Calculated properties

Formula  Symmetry  System  Method  Nearest-neighbor Pd-As distance (charge state -2) [Å]  Displacement of Pd from the lattice site in charge state -2 [Å]
Al8SbAs7  F-43m  Pd on Al's site, an ordered alloy, on the 16e site with 3 As + 1 Sb neighbours at a mean 2.49 Å  DD-RSH-CAM  2.45  0.28